RPBE-D3//r2SCAN+rVV10 predicts that HfCl4 adsorbed on Si(100)-(2×1), with one Br on each dimer atom (coverage 0.85 per nm², intact) (remark: not checked against measurements) has an adsorption energy, defined as E(adsorbate/surface) − E(surface) − E(free adsorbate) of -0.32 eV.
r2SCAN+rVV10//rev-vdW-DF2 gives MoO2Cl2 adsorbed on Mo(110) precovered with 3.6 C2H5 per nm² (1.12 nm² cell) (remark: the same calculation in rev-vdW-DF2 missed its lab check on clean surfaces; it may split as it lands) an energy of adsorption (negative = exothermic) of -5.05 eV and an E_ads − E_ads(clean surface), positive if weaker of 0.52 eV.
ωB97M-V//r2SCAN+rVV10 predicts that iPrOH adsorbed on α-cristobalite SiO2(101) with 4.9 single silanols per nm² (molecular adsorption, coverage 0.61 nm⁻²) (remark: the same calculation in r2SCAN+rVV10 missed its lab check) has an adsorption energy, defined as E(adsorbate/surface) − E(surface) − E(free adsorbate) of -0.87 eV.
HSE06-D3//r2SCAN+rVV10 predicts that Ti(OiPr)4 adsorbed on bare AlN(10-10) (molecular adsorption, coverage 0.59 nm⁻²) (remark: not checked against measurements) has an adsorption energy, defined as E(adsorbate/surface) − E(surface) − E(free adsorbate) of -5.93 eV.
RPBE-D3//r2SCAN+rVV10 predicts that pyridine adsorbed on amorphous Si3N4 with 4.3 NH2 and 4.3 NH per nm² (molecular adsorption, coverage 0.86 nm⁻²) (remark: not checked against measurements; one small patch, and a learned potential made the glass; the surface is metastable, as it has a lower form) has an adsorption energy, defined as E(adsorbate/surface) − E(surface) − E(free adsorbate) of -0.65 eV.
HSE06-D3//r2SCAN+rVV10 gives atomic F adsorbed on InP(100)-(2×2), ending in P dimers with one H each (coverage of 0.72 × 10¹⁴ cm⁻²) (remark: not checked against measurements; a bond of the surface opens) an adsorption energy, defined as E(adsorbate/surface) − E(surface) − E(free adsorbate) of -3.02 eV and an E_ad referenced to 0.5 F2 of -2.24 eV.
rev-vdW-DF2//r2SCAN+rVV10 predicts that InMe2Cl adsorbed on hydroxylated α-Al2O3(0001), with 15.3 bridging OH per nm² (molecular adsorption, coverage 0.73 nm⁻²) (remark: not checked against measurements; counts from the monomer, though the vapour can be largely dimers) has an adsorption energy, defined as E(adsorbate/surface) − E(surface) − E(free adsorbate) of -1.45 eV.
ωB97M-V//r2SCAN+rVV10 predicts that 2,2,6,6-tetramethyl-3,5-heptanedione (enol) adsorbed on hydroxylated monoclinic HfO2(-111), with 2.3 terminal OH and 2.3 bridging OH per nm² (coverage 0.57 per nm², intact) (remark: not checked against measurements; at best metastable, as a reacted form is lower in r2SCAN+rVV10) has an adsorption energy, defined as E(adsorbate/surface) − E(surface) − E(free adsorbate) of -1.87 eV.
ωB97M-V//r2SCAN+rVV10 gives InMe3 adsorbed on fluorinated wurtzite ZnO(10-10), with 11.9 F per nm² (coverage 0.75 per nm², intact) (remark: not checked against measurements; partly dissociated, with a bond stretched by over 18%; the surface is metastable, as it has a lower form; at best metastable, as a reacted form is lower in r2SCAN+rVV10; a bond of the surface opens) an adsorption energy, defined as E(adsorbate/surface) − E(surface) − E(free adsorbate) of -1.29 eV.
HSE06-D3//r2SCAN+rVV10 gives iPrOH adsorbed on Si0.5Ge0.5(100)-(2×1), with one H on each dimer atom (coverage 0.82 per nm², intact) (remark: not checked against measurements; one random arrangement of the alloy) an adsorption energy, defined as E(adsorbate/surface) − E(surface) − E(free adsorbate) of -0.39 eV.
vdW-DF2 predicts that Sn(NMe2)4 adsorbed on W(110), with half a layer of O in threefold hollows (2×1) (molecular adsorption, coverage 0.88 nm⁻²) (remark: not checked against measurements; at best metastable, as a reacted form is lower in r2SCAN+rVV10) has an adsorption energy, defined as E(adsorbate/surface) − E(surface) − E(free adsorbate) of -1.56 eV.
r2SCAN+rVV10 gives H2Se adsorbed on bare Ru(0001) (coverage 0.99 per nm², intact) (remark: this method missed its lab check; at best metastable, as a reacted form is lower in r2SCAN+rVV10) an adsorption energy, defined as E(adsorbate/surface) − E(surface) − E(free adsorbate) of -1.21 eV.